Computed values

Formula & experiment & Theory & a-axis length [Å] & c-axis lattice parameter [Å] \\
\hline
chalcopyrite ZnGeAs$_2$ & a = 5.67, c = 11.14 Å (chalcopyrite) & DFT (PBE) & 5.756 & 11.37 \\